Simulation summary

W [Pm-3n], interstitial H, another low site, H next to 4 W, 1.75 Å from the nearest ideal W site; DFT (r2SCAN) (remark: rough, from a coarse k-mesh); defect relaxation volume 2.6 Å^3
pristine (-111) facet of m-ZrO2, F atom (in C5HF6O2; bonded to C; one of 6 alike) of reacted hexafluoroacetylacetone (enol) (split into C5HF6O2 (on Zr) and H (on O)), coverage = 0.75/nm2; r²SCAN ΔSCF on r²SCAN+rVV10 geometries (remark: its lab check passed, but had no case like this; other products may be lower); F 1s binding energy (referenced to the vacuum level of the adsorbate-free surface, calibrated to one measured line) 693.26 eV
α-quartz SiO2 [P3221], hydrogen-hafnium pair (H(i)–Hf(Si)), μ_tot(q = +1) = 0 μB, μ_tot(q = 0) = 1 μB; HISS (remark: one charge is never the lowest (negative U); such values missed their lab check); vertical luminescence energy for conduction-band electron capture, initial defect charge +1 0.83 eV; E_abs for electron photoemission to the conduction band from q = 0 (vertical) 4.47 eV; E_em for hole capture at q = 0 (vertical, if radiative) 4.50 eV; vertical photoionisation energy for hole release from charge state +1 8.14 eV
unsupported (112) thin film of I41/amd anatase TiO2 with a thickness of 6 metal-atom layers, HCl uptake: 1 per 29 Å² per face; HSE06 on r²SCAN+rVV10 geometries (remark: not checked against measurements); surface energy γ (mean of both faces, relative to the crystal and free HCl at 0 K) 0.3 J/m^2; E_ads per HCl on the clean slab (negative if exothermic) -1.003 eV
YAG (Al5Y3O12) [Ia-3d], chlorine incorporated on the oxygen sublattice; hybrid DFT (HSE06) (remark: a lower state may be missing; a charge may not be stable; this method missed its lab check on levels); FWHM at room temperature of the luminescence from hole capture by a centre of charge 0 0.63 eV
gas-phase ion-pair formation e⁻ + NEtMe → MeN=CH2⁺ + CH3⁻ + e⁻, parent molecule: ethylmethylaminyl radical; r²SCAN-D4//ωB97X-D3(BJ) (remark: not checked against measurements); reaction threshold energy from thermochemistry at 0 K 9.92 eV
the aqueous reaction H2O2 + SiH2(GeH3)2 → H2O + SiH2(GeH3)(OGeH3), undissociated molecules at 1 mol/L in pure water, no explicit solvent; ωB97M-V/SMD//B3LYP-D4 (remark: checked against only a few measurements); reaction Gibbs energy Δ_rG at 25 °C -418.2 kJ mol⁻¹; electronic reaction energy ΔE -431.8 kJ mol⁻¹
the gas-phase dissociative ionization e⁻ + PH2(OH) → PH(OH)⁺ + H + 2 e⁻; B2GP-PLYP-D3(BJ)//ωB97X-D3(BJ) (remark: not checked against measurements); reaction threshold energy from thermochemistry at 0 K 11.46 eV
the reaction MoF6(g) + 3/4 Si2Cl6(g) + 9/4 H2(g) → Mo(s) + 3/2 SiF4(g) + 9/2 HCl(g); rev-vdW-DF2 (remark: this method missed its lab check, putting depositions too far uphill); reaction energy (electronic) -2.73 eV; thermodynamic driving force as ΔG of reaction at 200 °C, each gas at 1 bar -4.11 eV; thermodynamic driving force as ΔG of reaction at 300 °C, each gas at 1 bar -4.40 eV; thermodynamic driving force as ΔG of reaction at 400 °C, each gas at 1 bar -4.68 eV
bare Ru(0001), inhibitor layer of hexafluoroacetylacetone (enol) (bound by Hhfac → C5HO2F6* + ½ H2), 1.57 nm² cell; optB88-vdW//r²SCAN+rVV10 (remark: r2SCAN+rVV10 missed its lab check on layers' densities and losses); saturation coverage, until sites run out or further molecules gain over 2.0 eV less than the first 2.5 molecules per nm²
2L WS2 (3R, AbA/BcB), under a normal load of 1 GPa, stacking sequence read from the bottom, uppercase = anion; rev-vdW-DF2 (remark: not checked against measurements); potential step (top vacuum minus bottom vacuum) -76.9 mV; interlayer shear frequency ω_S in the rigid-layer model 20.6 cm-1; rigid-layer breathing mode frequency 35.2 cm-1; valence-band splitting Δ_v(K) between the two highest bands 87 meV; avg. ESP at upper-layer atoms minus avg. ESP at lower-layer atoms -75.5 mV
gas-phase reaction TiH4 + NH3 → TiH3(NH2) + H2; ωB97M(2)//PBE0-D3(BJ) (remark: not checked against measurements; the reactants first form a complex; the barrier from the reactants' complex may be much higher); one-step enthalpic barrier at 298 K, measured from the isolated reactants -37.0 kJ mol⁻¹
CH3CCHC(CH3)O* → CH3CCHCCH3* + O* on Al/Sc-terminated Al3Sc(111); r²SCAN+rVV10//rev-vdW-DF2 (remark: not checked against measurements); reaction energy with each species adsorbed separately -1.81 eV
Ta4N5 [I4/m], Co on Ta's site; optB86b-vdW on r²SCAN geometries (remark: not checked against measurements); Co impurity formation energy, referenced to bulk Co and bulk Ta 3.31 eV
gas-phase reaction HfCp2Cl2 + SiF(OH)(OSiH3)2 → Hf(OSiF(OSiH3)2)Cp2Cl + HCl, second reactant: a molecular model of a silanol beside a fluoride; surface modeled: silica; r²SCAN-D4//ωB97X-D3(BJ) (remark: not checked against measurements); 298 K reaction enthalpy -1.8 kJ mol⁻¹
ScAl7N8 [Cm], interstitial Ta, an ordered alloy; DD-RSH-CAM (remark: a lower state may be missing; spin-orbit coupling matters here, and is left out; less sure for a partly filled d or f shell; an unsure finite-size correction; this method missed its lab check); trap level E_t − E_v (5+/4+) 1.90 eV; trap depth E_c − E_t (5+/4+) 4.12 eV
O dangling bond (backed by one Hf) near the interface of amorphous HfO2 on monolayer MoS2, at a depth of 2.0 Å in amorphous HfO2 from interface 1; r²SCAN+rVV10 (remark: one site in one model; shallow levels aren't counted); ground-state charge for an electron chemical potential at the VBM of monolayer MoS2 1 e; equilibrium charge state (E_F at the 1L-MoS2 CBM) -1 e
reaction Al(CH3)2Cl* → Al(CH3)2* + Cl* on Al-terminated θ-CuAl2(001) precovered with 2.2 acac per nm², 1.83 nm² cell, acac: acetylacetonate; harmonic transition-state theory on RPBE//rev-vdW-DF2 (remark: the surface itself rearranges; the layer has a lower arrangement that the search missed; the saddle has no imaginary mode on a rigid slab; may be too fast, as any rise to the separated fragments isn't counted; the reactant is unbound in this method, so this means little); log10 k_fwd (s⁻¹) at 200 °C 1.9; log10 k_fwd (s⁻¹) at 300 °C 3.7; log10 k_fwd (s⁻¹) at 400 °C 5.0
amorphous InGaZnO4 (cooled at 3 K/ps), O atom (neighbours Ga at 1.81 Å (which has 4 O), Zn at 2.01 Å (4 O), In at 2.13 Å (5 O); 2.88 Å from the defect) at an O vacancy (charge 0; the missing O was bonded to 1 In and 2 Ga; nearest metals Ga at 1.5 Å, Ga at 1.7 Å, In at 2.4 Å, In at 3.2 Å and Ga at 3.6 Å), 1 eV broadening, energy scale calibrated to ZnO's measured peak; r²SCAN with a full core hole (remark: such values missed their lab check; a learned potential made the glass); O K-edge absorption onset at a cross section of 0.25 Mb 531.91 eV; intensity-weighted mean energy of the O K-edge absorption (528–548 eV) 538.50 eV; energy position of peak 1 of 3 in the O K-edge X-ray absorption near-edge structure 534.2 eV; energy of the 2nd of 3 peaks in the O K-edge XANES 537.9 eV; O K-edge absorption peak energy (3rd of 3 peaks) 546.0 eV
reaction in water of the HF2⁻ anion with the silicon nitride model compound Si(NH2)2(OH)-NH2 to break the Si–N bond, 3 additional explicit water molecules, 1 M etchant, associative mechanism; PBE0-D3(BJ)/SMD//B3LYP-D4 (remark: this method missed its lab check; the change with temperature is unreliable; ωB97M-V's Si-N barriers are far below those from measured etch rates); base-10 logarithm of the per-bond Eyring rate in s⁻¹ at 80 °C and an etchant concentration of 1 mol L⁻¹ 5.7
bilayer InSe (parallel orientation) at sliding coordinate 0.5 (0 = AbbA BccB, 1 = AbbA CaaC), under a normal load of 2 GPa, stacking sequence read from the bottom, uppercase = anion; rev-vdW-DF2 (remark: not checked against measurements; sensitive to the choice of valence shells); energy (enthalpy) relative to AbbA BccB stacking 43.86 meV per unit cell; interlayer distance between facing atomic planes 2.851 angstrom
reaction TaF3Cl2(g) + e⁻ → TaF2Cl2⁺(g) + F⁻(g) + e⁻; PBE0-D3(BJ)//ωB97X-D3(BJ) (remark: not checked against measurements); reaction threshold energy from thermochemistry at 0 K 9.73 eV
GaAs [F-43m], ordered alloy with C substituting for 1 of 8 As atoms, charge-neutral Ga8As7C cell with F-43m symmetry, under [111] uniaxial tensile stress, remaining stresses zero; DFT (r2SCAN); separation of the gallium–arsenic neighbours most extended by the load at 0% applied tensile strain 2.501 angstrom; separation of the gallium–arsenic neighbours most extended by the load at 1% applied tensile strain 2.517 angstrom; separation of the gallium–arsenic neighbours most extended by the load at 2.5% applied tensile strain 2.544 angstrom; separation of the gallium–arsenic neighbours most extended by the load at 5% applied tensile strain 2.596 angstrom; separation of the gallium–arsenic neighbours most extended by the load at 7.5% applied tensile strain 2.663 angstrom; separation of the gallium–arsenic neighbours most extended by the load at 10% applied tensile strain 2.761 angstrom
4H-SiC, gold interstitial defect; DD-RSH-CAM (remark: a lower state may be missing; spin-orbit coupling matters here, and is left out; less sure for a partly filled d or f shell; the guest may have taken a host atom's site; this method missed its lab check); trap level E_t − E_v (2+/+) 0.65 eV; trap depth E_c − E_t (2+/+) 2.68 eV